Computed values

NaGeSb in P6_3mc, no. 186, (10-10) surface, slab thickness = 10.4 Å; hybrid DFT (HSE06); calculated energy band gap 0.00 eV